We ran DFT-PBE on MgZnSiO₄ (#12) (-2% uniaxial strain parallel to [010]) and found that its strain energy is 1.044 meV per atom and its applied uniaxial stress (σ > 0 for tension) is -1.620 GPa.